Fr₂AgF₆ (francium silver fluoride) [Fm3̄m], neutral Ag-site vacancy, vs. pure elements, 36 atoms/cell
functional: HSE06
remark: doubtful: it includes the strain energy of another functional's geometry
formation enthalpy: 6.54 eV

TiMo₂NbC₄ (titanium molybdenum niobium carbide) [P1̄], neutral C-site vacancy (next to 3 Mo, 2 Nb and 1 Ti), vs. pure elements, 32 atoms/cell
functional: PET-OMat-S (machine-learned potential)
formation enthalpy: -0.49 eV

In₃Al₃B₂N₈ [Cmm2], neutral N-site vacancy (site 4 of 4), vs. pure elements, 32 atoms/cell
functional: OFR2
remark: doubtful: it includes the strain energy of another functional's geometry
formation enthalpy: 1.84 eV

NaGaGeO₄ [I4̄], neutral O self-interstitial, vs. pure elements, 35 atoms/cell
functional: LDA
remark: doubtful: it includes the strain energy of another functional's geometry
formation enthalpy: 1.08 eV

Ca₂TiRh₄As₃ (calcium titanium rhodium arsenide) [P4̄m2], neutral Rh self-interstitial, vs. pure elements, 30 atoms/cell
functional: optB88-vdW
remark: doubtful: it includes the strain energy of another functional's geometry
formation enthalpy: 1.47 eV

MgZr₃N (magnesium zirconium nitride) [Pmmm], neutral N-site vacancy, vs. pure elements, 30 atoms/cell
functional: r2SCAN
formation enthalpy: 4.39 eV

HfWRuC (hafnium tungsten ruthenium carbide) [P6̄m2], neutral W self-interstitial, vs. pure elements, 32 atoms/cell
functional: HSE06
remark: doubtful: it includes the strain energy of another functional's geometry
formation enthalpy: 1.43 eV

Ga₃NAs₂ [C222₁], neutral Ga-site vacancy (next to 1 N), vs. pure elements, 24 atoms/cell
functional: TM
remark: doubtful: it includes the strain energy of another functional's geometry
formation enthalpy: 2.48 eV